First-principles data

LaScHfO5 in Fdd2 by DFT-r2SCAN => formation energy -3.81 eV atom⁻¹
CoRh3O6 in P-3m1, #164 by r²SCAN+U => formation energy -1.07 eV atom⁻¹
CoMn2S3 in Immm, #71 by r²SCAN+rVV10 => formation energy -0.82 eV atom⁻¹
Cu3MnRh4O9 in P-6m2, #187 by r²SCAN+U => formation energy -1.04 eV atom⁻¹